Computed values

an isolated pair of neutral C and Zn atoms, lowest electronic state found, relative to the separate atoms; scalar-relativistic ωB97M-V (remark: not checked against measurements); interaction energy (0.4 Å apart): 735.4 eV; interaction energy (0.45 Å apart): 529.0 eV; interaction energy (0.5 Å apart): 377.8 eV; interaction energy (0.6 Å apart): 200.9 eV; interaction energy (0.7 Å apart): 114.5 eV; interaction energy (0.8 Å apart): 69.23 eV
an isolated pair of neutral C and Cs atoms, lowest electronic state found, relative to the separate atoms; scalar-relativistic ωB97M-V (remark: not checked against measurements); interaction energy (0.45 Å apart): 946.8 eV; interaction energy (0.5 Å apart): 707.4 eV; interaction energy (0.6 Å apart): 408.7 eV; interaction energy (0.7 Å apart): 250.4 eV; interaction energy (0.8 Å apart): 161.4 eV; interaction energy (0.9 Å apart): 106.8 eV
isolated neutral Cl–W atom pair, lowest-energy state found, with respect to the isolated atoms; scalar-relativistic Hartree-Fock (remark: not checked against measurements); interaction energy (0.7 Å apart): 559.9 eV; interaction energy (0.8 Å apart): 344.8 eV; interaction energy (0.9 Å apart): 215.6 eV
isolated neutral Cu–Rb atom pair, lowest-energy state found, with respect to the isolated atoms; scalar-relativistic ωB97M-V (remark: not checked against measurements); interaction energy (2 Å apart): 0.760 eV; interaction energy (2.2 Å apart): -0.379 eV; interaction energy (2.4 Å apart): -1.028 eV
isolated neutral Ca–Ni atom pair, lowest-energy state found, with respect to the isolated atoms; scalar-relativistic r2SCAN (remark: not checked against measurements); interaction energy (0.2 Å apart): 10460.1 eV; interaction energy (0.25 Å apart): 6433.1 eV; interaction energy (0.3 Å apart): 4124.7 eV; interaction energy (0.35 Å apart): 2771.4 eV; interaction energy (0.4 Å apart): 1950.3 eV; interaction energy (0.45 Å apart): 1424.0 eV
isolated neutral Be–V atom pair, lowest-energy state found, with respect to the isolated atoms; scalar-relativistic MP2 (remark: not checked against measurements; less sure, as one determinant describes the pair poorly); interaction energy (1.2 Å apart): 8.731 eV
isolated neutral Ta–W atom pair, lowest-energy state found, with respect to the isolated atoms; scalar-relativistic Hartree-Fock (remark: not checked against measurements; lacks spin-orbit coupling, which matters here); interaction energy (1.1 Å apart): 159.3 eV; interaction energy (1.2 Å apart): 97.06 eV; interaction energy (1.3 Å apart): 59.24 eV; interaction energy (1.4 Å apart): 36.11 eV; interaction energy (1.5 Å apart): 22.17 eV; interaction energy (1.6 Å apart): 13.92 eV
isolated neutral N–Te atom pair, lowest-energy state found, with respect to the isolated atoms; scalar-relativistic PBE0 (remark: not checked against measurements); interaction energy (0.45 Å apart): 1032.6 eV; interaction energy (0.5 Å apart): 766.4 eV; interaction energy (0.6 Å apart): 434.9 eV; interaction energy (0.7 Å apart): 259.0 eV; interaction energy (0.8 Å apart): 161.6 eV; interaction energy (0.9 Å apart): 103.7 eV
isolated neutral Se–Kr atom pair, lowest-energy state found, with respect to the isolated atoms; scalar-relativistic LDA (remark: not checked against measurements); interaction energy (0.7 Å apart): 612.2 eV; interaction energy (0.8 Å apart): 367.5 eV; interaction energy (0.9 Å apart): 233.9 eV; interaction energy (1 Å apart): 154.1 eV; interaction energy (1.1 Å apart): 102.8 eV; interaction energy (1.2 Å apart): 68.50 eV
isolated neutral H–Hf atom pair, lowest-energy state found, with respect to the isolated atoms; scalar-relativistic LDA (remark: not checked against measurements; lacks spin-orbit coupling, which matters here); interaction energy (1 Å apart): 8.065 eV; interaction energy (1.1 Å apart): 3.980 eV; interaction energy (1.2 Å apart): 1.271 eV; interaction energy (1.3 Å apart): -0.525 eV; interaction energy (1.4 Å apart): -1.691 eV
isolated neutral He–Sr atom pair, lowest-energy state found, with respect to the isolated atoms; scalar-relativistic CCSD(T) (remark: not checked against measurements); interaction energy (2.2 Å apart): 0.653 eV; interaction energy (2.4 Å apart): 0.463 eV; interaction energy (2.6 Å apart): 0.342 eV; interaction energy (2.8 Å apart): 0.254 eV; interaction energy (3 Å apart): 0.187 eV; interaction energy (3.25 Å apart): 0.123 eV
isolated neutral Tc–In atom pair, lowest-energy state found, with respect to the isolated atoms; scalar-relativistic ωB97M-V (remark: not checked against measurements); interaction energy (1.4 Å apart): 44.07 eV; interaction energy (1.5 Å apart): 29.53 eV; interaction energy (1.6 Å apart): 19.40 eV; interaction energy (1.8 Å apart): 7.681 eV; interaction energy (2 Å apart): 2.203 eV; interaction energy (2.2 Å apart): -0.075 eV
isolated neutral V–Sr atom pair, lowest-energy state found, with respect to the isolated atoms; scalar-relativistic CCSD(T) (remark: not checked against measurements); interaction energy (1.5 Å apart): 15.96 eV; interaction energy (1.6 Å apart): 10.59 eV; interaction energy (2.4 Å apart): 0.744 eV
isolated neutral Sn–Bi atom pair, lowest-energy state found, with respect to the isolated atoms; scalar-relativistic CCSD(T) (remark: not checked against measurements; lacks spin-orbit coupling, which matters here); interaction energy (2 Å apart): 3.156 eV; interaction energy (2.2 Å apart): -0.242 eV; interaction energy (2.4 Å apart): -1.564 eV
isolated neutral Be–Re atom pair, lowest-energy state found, with respect to the isolated atoms; scalar-relativistic MP2 (remark: not checked against measurements); interaction energy (0.15 Å apart): 8808.8 eV; interaction energy (0.2 Å apart): 4850.4 eV; interaction energy (0.25 Å apart): 2947.6 eV; interaction energy (0.3 Å apart): 1925.8 eV; interaction energy (0.35 Å apart): 1312.6 eV; interaction energy (0.4 Å apart): 916.9 eV
isolated neutral H–I atom pair, lowest-energy state found, with respect to the isolated atoms; scalar-relativistic CCSD(T) (remark: not checked against measurements); interaction energy (0.6 Å apart): 74.91 eV; interaction energy (0.7 Å apart): 45.32 eV; interaction energy (0.8 Å apart): 26.88 eV; interaction energy (0.9 Å apart): 15.06 eV; interaction energy (1 Å apart): 7.511 eV; interaction energy (1.1 Å apart): 2.747 eV